formula & system & functional & remark & ⁶⁹Ga isotropic hyperfine coupling [MHz] & ⁶⁹Ga anisotropic hyperfine parameter b (A∥ = a + 2b) [MHz] \\
\hline
gallium nitride (GaN) & interstitial N, charge +2, spin 1/2, about C1 symmetry, nucleus: Ga with 4 N at 1.91 to 1.96 Å, 4.64 Å from the atom with the most spin & PBEsol on HSE06 geometries & the isotropic part lacks core polarization & 17.5 & 1.81 \\